Ga3PAs2 (space group P3m1) was studied in HSE06@PBE, where its calculated energy band gap equals 1.76 eV.

Within LDA, I6ZnZr (space group R3) (+4.5% shear deformation between [11-20] and [1-100]) is found to have a calculated energy band gap of 1.23 eV.

Within SevenNet-0 (machine-learned potential), Co2NbTi (space group Pmm2) is found to have a mean atomic volume of 13.9 A^3/atom.

HfO6RuSr2 (space group I4/m) was studied in SCAN (remark: doubtful), where its mean atomic volume equals 12.8 A^3/atom.

Hf2S2SeTe (space group P3m1) was studied in LDA, where its electronic DOS in a window of about ±0.2 eV centered on the Fermi energy equals 0.395 states/eV per atom.

An ultrathin sheet of indium(II) sulfide (uniaxial strain of +1.2% parallel to the shortest primitive vector) was studied in PBE+D3(BJ)+SOC, where its electron affinity χ equals 4.39 eV.

Within WC, N2O3Ti3 (space group Cmc2_1) is found to have a ΔEf of -2.63 eV/atom.

Within PBE+D3(BJ), AlB5N6 (space group P-62m) (ε_[1-100] = -3%, uniaxial) is found to have a mean transverse normal strain of 0.476 %.